Si4Se5S [C2/m] was studied in DFT-PBEsol, where its formation energy equals -0.24 eV/atom.
Ag$_8$In [I4/mmm, #139] was studied in PET-OMAD-S (machine-learned potential) (remark: without LO-TO splitting), where its highest phonon wavenumber at q = 0 (without LO–TO splitting) equals 153 cm-1.
Li$_2$MoS$_4$ [Fd-3m, #227] was studied in B3PW91, where its atomic volume equals 20.5 Å3/atom.
TaTi$_2$Se$_4$Te$_2$ [P3m1, #156] (+2% biaxial strain in the (0001) plane, other dimensions held) was studied in rev-vdW-DF2, where its theoretical band-gap energy equals 0.00 eV.
Cu$_2$HgGeOTe$_3$ [Cm, #8] was studied in DFT (r2SCAN) (remark: doubtful: it includes the strain energy of another functional's geometry), where its formation energy equals -0.24 eV/atom.
Zn$_2$PtSn [Cmc2$_1$, #36] was studied in MACE-MPA-0 (machine-learned potential), where its formation energy equals -0.30 eV/atom.
Sc$_5$MnPd$_4$ [P4/mmm, #123] (no spin) was studied in DFT (r2SCAN), where its atomic volume equals 17.3 Å3/atom.
Within DFT-PBEsol, Ru$_2$CuAl$_6$ [Immm, #71] is found to have an atomic volume of 16.3 Å3/atom.
Within DFT-PBEsol, K2S3 [Cmc21] is found to have a static dielectric constant κ of 7.7.
Within DFT-PBEsol, CaSn$_2$Te$_3$ [Immm, #71] is found to have a Hill shear modulus of 25.48 GPa, a Young's modulus E in the Hill approximation of 64.27 GPa, a Poisson's ratio (Voigt–Reuss–Hill average) of 0.261, a polycrystalline longitudinal sound velocity of 3.683 km s⁻¹ and a v$_t$ (polycrystal) of 2.094 km s⁻¹.
Zr2TeSe [P21/m] was studied in N12, where its theoretical band-gap energy equals 0.00 eV.
Within r2SCAN0, Fr$_3$RbCu$_4$ [Pmmm, #47] (-1% biaxial strain in the (001) plane) is found to have an atomic volume of 41.6 Å3/atom.
PbGeAl$_2$F$_{10}$ [C2, #5] (on the lattice of PbGeGa2F10) was studied in MGGAC, where its theoretical minimum direct energy gap equals 5.678 eV.
CsLiSe [Cmcm] was studied in hybrid DFT (HSE06), where its formation energy equals -1.15 eV/atom.
Within rVV10, Zr$_2$I$_5$Cl [Amm2, #38] is found to have a B$_0$ of 16 GPa.
Within rev-vdW-DF2, Sb$_7$PS$_{12}$ [Pm, #6] is found to have a harmonic mean of the directional hole effective masses of 0.818 mₑ.
YAgPb [P6$_3$/mmc, #194] was studied in SevenNet-0 (machine-learned potential) (remark: doubtful: it relaxed to a cell whose proportions differ from the given one's by over 8%), where its Hill shear modulus equals 19.37 GPa, its Young's modulus E in the Hill approximation equals 53.00 GPa, its single-crystal elastic constant C11 equals 106.8 GPa, its single-crystal elastic constant C12 equals 71.42 GPa, its single-crystal elastic constant C13 equals 49.69 GPa and its single-crystal elastic constant C33 equals 72.23 GPa.
Within DFT (LDA), Zr$_2$Pb [I4/mcm, #140] is found to have a density of states N(E) averaged over approximately E$_F$ ± 0.2 eV of 0.570 states/eV per atom.
KSmO2 [R-3m] (+2.25% uniaxial strain along [11-20]) was studied in DFT-PBEsol, where its density of states N(E) averaged over approximately E$_F$ ± 0.2 eV equals 1.580 states/eV per atom, its average v$_F$ equals 0.517 10⁵ m/s, its spin polarization ratio near the Fermi energy equals 100 %, its max. atomic spin moment m$_s$ equals 5.034 Bohr magnetons, its strain energy per atom equals 3.459 meV/atom and its uniaxial stress (tension positive) equals 3.024 GPa.
Within AM05, AgCuIn2Te4 [I-4] (remark: doubtful: it includes the strain energy of another functional's geometry) is found to have a formation energy of -0.18 eV/atom.
Within DFT (r2SCAN), TaCo4 [I4/m] is found to have a density of states N(E) averaged over approximately E$_F$ ± 0.2 eV of 0.798 states/eV per atom, a spin polarization ratio near the Fermi energy of -51.17 % and a max. atomic spin moment m$_s$ of 1.596 Bohr magnetons.
Within DFT (r2SCAN), BaMgInGa$_2$ [F222, #22] is found to have an atomic volume of 25.4 Å3/atom.
Within DFT (LDA), BaMg$_2$Au$_2$ [I4/mmm, #139] (+1.5% uniaxial strain along [001], other dimensions held) is found to have a density of states N(E) averaged over approximately E$_F$ ± 0.2 eV of 0.459 states/eV per atom, a strain energy per atom of 1.524 meV/atom and a uniaxial stress (tension positive) of 1.359 GPa.
Within DFT (r2SCAN), Co$_3$NP [Cmcm, #63] is found to have an atomic volume of 9.5 Å3/atom.